C2Ge2Si3Sn [#25], +1.5% strain applied along the [010] axis / GGA-PBE / calculated bandgap: 0.0 eV